[DFT (r2SCAN)] 2H-WS2, (C_S–V_S) defect complex, 2H polytype, at the measured lattice, charge 0, C3v symmetry, local vibrational mode: the highest of 2, 2-fold degenerate: share of the mode's kinetic energy (on the defect's C) = 0.96
[DFT (r2SCAN)] cubic In2O3, (N_O–W_In) defect complex, charge +2, C1 symmetry, local vibrational mode: the 4th highest of 6, in a phonon gap: share of the mode's kinetic energy (on the defect's N) = 0.15, share of the mode's kinetic energy (on an O 2.65 Å from the defect's N) = 0.15, share of the mode's kinetic energy (on an O 2.73 Å from the defect's N) = 0.08, share of the mode's kinetic energy (on a nearby O) = 0.07, share of the mode's kinetic energy (on a W 1.80 Å from the defect's N) = 0.07, share of the mode's kinetic energy (on an O 2.87 Å from the defect's N) = 0.04
[DFT (r2SCAN)] wurtzite GaN (P63mc), Fe on Ga's site next to Li on Ga's site, charge -2, Cs symmetry, local vibrational mode: the 9th highest of 9, in a phonon gap: share of the mode's kinetic energy (on the defect's Li) = 0.38, share of the mode's kinetic energy (on an N 2.03 Å from the defect's Li) = 0.17, share of the mode's kinetic energy (on a nearby Ga) = 0.07, share of the mode's kinetic energy (on an N 2.02 Å from the defect's Li) = 0.05, share of the mode's kinetic energy (on an N 2.05 Å from the defect's Li) = 0.05, share of the mode's kinetic energy (on a nearby Fe) = 0.03
[DFT (r2SCAN)] ferroelectric orthorhombic HfO2, (C_O–H_i) defect complex, charge +3, at a 3-fold site of O, C1 symmetry, local vibrational mode: the highest of 5, mainly a stretch of C-H: share of the mode's kinetic energy (on the defect's H) = 0.93, share of the mode's kinetic energy (on the defect's C) = 0.07
[DFT (r2SCAN)] α-SnO (P4/nmm), Na on Sn's site next to interstitial H, charge 0, C1 symmetry, local vibrational mode: the 3rd highest of 3, a bend or wag of H across its bond to O: share of the mode's kinetic energy (on the defect's H) = 0.94, share of the mode's kinetic energy (on an O 0.98 Å from the defect's H) = 0.04, angle of the motion from the c axis (for the defect's H) = 56 degrees
[DFT (r2SCAN)] zinc-blende GaP (F-43m), N on P's site next to a vacancy of P, charge +3, Cs symmetry, local vibrational mode: the 3rd highest of 3: share of the mode's kinetic energy (on the defect's N) = 0.83, angle of the motion from a ⟨111⟩ direction (for the defect's N) = 1 degrees
[DFT (r2SCAN)] cubic Sc2O3, (N_O–V_Sc) defect complex, charge +4, C1 symmetry, local vibrational mode: the highest of 5 found about its light atoms: share of the mode's kinetic energy (on the defect's N) = 0.71, share of the mode's kinetic energy (on an O 1.23 Å from the defect's N) = 0.20, share of the mode's kinetic energy (on an O 1.25 Å from the defect's N) = 0.08, angle of the motion from a ⟨110⟩ direction (for the defect's N) = 20 degrees
[DFT (r2SCAN)] cubic diamond (C), (Ge_C–H_i) defect complex, charge +1, C1 symmetry, local vibrational mode: the highest of 2, an asymmetric C-H-C stretch: share of the mode's kinetic energy (on the defect's H) = 0.97, angle of the motion from a ⟨111⟩ direction (for the defect's H) = 2 degrees